First-principles data

Compound & Space group & Theory & Result \\
\hline
In-Sn compound In$_{2}$Sn$_{17}$ & C2, monoclinic & DFT (r2SCAN) & ρ$_{calc}$ 5.36 g cm⁻³; decomposition energy (negative if stable) 60 meV atom⁻¹; cohesive energy E$_{c}$ 3.11 eV per atom \\
rhombohedral AuK3Te2 & R-3c, #167 & r2SCAN+rVV10 & static dielectric constant 6.8 \\
ScRh3B2 & R-3m & DFT (r2SCAN) & ρ$_{calc}$ 8.47 g cm⁻³; decomposition energy (negative if stable) 20 meV atom⁻¹; cohesive energy E$_{c}$ 6.17 eV per atom; density of states at the Fermi level 0.48 per eV per atom \\
strontium nickel silicide (SrNi$_{2}$Si) & Pmmn, orthorhombic & r2SCAN, for the best-conducting or the mean polarisation & lowest plasmon excitation energy (polarization-averaged or polarized along the best-conducting direction) 13.28 eV \\
lithium gold iodide (Li$_{3}$Au$_{2}$I$_{5}$) & C222$_{1}$, orthorhombic & DFT (r2SCAN) & average volume per atom 34.5 A^3/atom \\
cubic indium germanate & - & DFT (r2SCAN) & electronic dielectric permittivity ε$_{el}$ (r2SCAN meta-GGA) 4.30 \\
CdAlBr4 & P-3 & hybrid DFT (HSE06) & calculated smallest direct band-gap energy E$_{g}$,dir 3.64 eV \\
Pd-Ag-Cd compound Pd$_{2}$AgCd & I4/mmm, tetragonal & DFT (r2SCAN) & average volume per atom 16.5 A^3/atom \\